* Pt2InSe3 (space group P-3m1): r2SCAN+rVV10 density 9.73 g/cm³, energy above competing phases 8 meV/atom, cohesive energy 4.34 eV/atom, states at Fermi level 0.26 per eV per atom
* ScPd5As (space group P4/mmm): r²SCAN density 9.66 g/cm³, energy above competing phases -25 meV/atom, cohesive energy 4.65 eV/atom, states at Fermi level 0.23 per eV per atom
* HfCuSi (space group I4/mmm): r²SCAN density 9.89 g/cm³, energy above competing phases -38 meV/atom, cohesive energy 5.62 eV/atom, states at Fermi level 0.28 per eV per atom
* Sn2BiSb4 (space group R-3m): r²SCAN density 7.43 g/cm³, energy above competing phases 78 meV/atom, cohesive energy 2.65 eV/atom, states at Fermi level 0.49 per eV per atom
* Rb6Ba2Pd (space group P-3m1): r2SCAN+rVV10 density 2.28 g/cm³, energy above competing phases 24 meV/atom, cohesive energy 1.66 eV/atom, states at Fermi level 0.72 per eV per atom
* Be3N2 (space group R3m): r2SCAN+rVV10 density 2.71 g/cm³, energy above competing phases 53 meV/atom, cohesive energy 5.46 eV/atom; vs expt.: Be3N2 (cubic, Ia-3): density = 2.71 g/cm³
* BaFe2N2 (space group Pmmn): r²SCAN density 5.88 g/cm³, cohesive energy 4.51 eV/atom, states at Fermi level 0.341 per eV per atom
* LiInGaAsTe2 (space group Imm2): r2SCAN+rVV10 density 5.02 g/cm³, energy above competing phases 53 meV/atom, cohesive energy 3.15 eV/atom
* Cs14Rb4O7 (space group P-3): r²SCAN density 3.02 g/cm³, energy above competing phases 46 meV/atom, cohesive energy 2.20 eV/atom, states at Fermi level 0.24 per eV per atom
* TiNb2W2C5 (space group R-3m): r²SCAN density 10.37 g/cm³, energy above competing phases 76 meV/atom, cohesive energy 7.62 eV/atom, states at Fermi level 0.24 per eV per atom
* FeGaBP3O12 (space group P6_3): r2SCAN+U density 3.43 g/cm³, energy above competing phases 9 meV/atom
* Sc3ZrON3 (space group Pm-3m): PBEsol density 5.27 g/cm³, energy above competing phases 0 meV/atom, states at Fermi level 0.23 per eV per atom
* VOF3 (space group P-42_1m): r²SCAN density 3.12 g/cm³, energy above competing phases 10 meV/atom, cohesive energy 4.89 eV/atom; vs expt.: VOF3 (phase not stated): density = 2.459 g/cm³ (293 K, pycnometry)
* ordered Mg0.25Cd0.5Zn0.25Sb (space group Pc): r²SCAN density 5.96 g/cm³, energy above competing phases 26 meV/atom, cohesive energy 2.10 eV/atom
* Li4CuAgSb2 (space group I-42d): r2SCAN+rVV10 density 5.54 g/cm³, energy above competing phases 15 meV/atom, cohesive energy 2.90 eV/atom
* h-BN-type MgO, non-spin-polarized: r²SCAN density 3.04 g/cm³, cohesive energy 5.19 eV/atom; vs expt.: MgO (Fm-3m): cohesive energy = 998 kJ/mol (heats of formation); MgO (periclase, Fm-3m): density = 3.5 g/cm³